clean rutile-type SnO2(110), etch step *Sn + *OH + HBr(g) → *Sn-Br + H2O(g) (HBr turning OH into H2O; once the site has reacted with 1 HBr), 1.29 nm² surface cell / r²SCAN+rVV10 (remark: not checked against measurements; a better way to the gas may need less; no saddle was found; sensitive to the slab's thickness) / effective activation energy E_a,eff (largest rise from any state to any subsequent state, desorption included): 2.22 eV
MgO (Fm-3m), Sc on Mg's site next to Ti on Mg's site, charge 0, spin 3/2, about C2v symmetry, nucleus: Sc with 6 O at 2.12 to 2.22 Å, part of the defect, 2.71 Å from the atom with the most spin / PBEsol on HSE06 geometries (remark: transition-metal guests' couplings missed their lab check; the orbital term is left out, and may be large) / scandium-45 isotropic hyperfine constant: -6.26 MHz / axial ⁴⁵Sc HFC parameter b (A_∥ = A_iso + 2b): 5.79 MHz
zirconium silicide ZrSi2 (Cmcm), point defect O(i), most favorable position, O surrounded by 1 Si and 1 Zr atoms, supplied by H2O decomposition with H2 evolution / r²SCAN (remark: not checked against measurements) / heat of solution without zero-point correction: 1.03 eV / ZPE-corrected solution energy: 0.81 eV
MnCl2 surface with (10-14) orientation, reaction Mn* + 2 Cl* + 2 HCOOH(g) → Mn vacancy + Mn(HCOO)2(g) + 2 HCl(g) at a top Mn atom (originally bonded to 5 Cl), 1.58 nm² surface cell / HSE06-D3(BJ)//r²SCAN+rVV10 (remark: r2SCAN+rVV10 missed its lab check on which materials etch) / net reaction energy per atom removed: 3.46 eV
gallium nitride GaN, In(Ga)–Ga(i), charge +1, atom: In with 4 N at 2.10 to 2.16 Å, part of the defect / r²SCAN / QTAIM atomic charge of In in the ground state: 1.55 e
HF2⁻-mediated Si–N bond breaking in the SiF3-N(SiH3)2 cluster model of silicon nitride in water, associative path, 1 extra explicit water, 1 M etchant / ωB97M-V/SMD//B3LYP-D4 (remark: this method missed its lab check; the change with temperature is unreliable; with so few waters the barrier may be far off; ωB97M-V's Si-N barriers are far below those from measured etch rates) / Gibbs free energy barrier at 80 °C (largest rise from the reactants or any preceding minimum): 46.9 kJ/mol / log₁₀(k_TST/s⁻¹) per bond (80 °C, [etchant] = 1 M): 5.9
β-Ga2O3, clean (010) surface, ordered monolayer of the alcohol C4H10O (R-OH → RO* + H*, R = butyl, H* on a surface anion), 3-molecule cell, 4.37 molecules/nm² / rev-vdW-DF2 (remark: this kind of calculation missed its lab check; such tilts were far too large; includes a rearrangement of the surface) / average angle between the molecular tails and the surface normal: 49.7 deg
amorphous GaZnO_x (Ga/Zn = 1/2), O atom (neighbours Ga at 1.82 Å (which has 4 O), Ga at 1.89 Å (4 O), Ga at 1.91 Å (4 O); 2.5 Å from the defect) at an O vacancy (charge +2; the missing O was bonded to 2 Ga and 2 Zn; nearest metals Zn at 2.1 Å, Ga at 2.2 Å, Ga at 2.5 Å, Zn at 2.6 Å and Zn at 3.1 Å), broadening width 1 eV, energies corrected to reproduce the experimental peak in ZnO / r²SCAN with half a core hole (remark: such values missed their lab check; a learned potential made the glass; includes a lasting rearrangement of the glass) / O K-edge absorption threshold (taken at a cross-section of 0.25 Mb): 532.82 eV / center of mass of the O K-edge XAS spectrum between 528 and 548 eV: 539.44 eV / O K-edge XANES peak energy (peak 1 of 2): 535.6 eV / absorption peak position E_peak at the O K edge (peak 2 of 2): 544.4 eV